DFT results

compound  symmetry  case  theory  result
monoclinic Sn6Ni6Li5Na  P21/m  -  DFT (r2SCAN)  E_f -0.25 eV atom⁻¹
orthorhombic Ni3Mn2La  Cmmm  -  DFT (r2SCAN)  E_f -0.21 eV atom⁻¹
SrNi7Al8  P4/mmm  -  DFT (r2SCAN)  crystal density 5.24 g/cm^3; energy relative to competing phases 89 meV/atom; cohesive energy per atom 4.47 eV atom⁻¹; Fermi-level density of states 0.46 per eV per atom
monoclinic Ga3In8Pd2Ni26MgN8  Pm  (001) surface, without spin polarization  DFT (r2SCAN)  surface formation energy 0.92 J/m²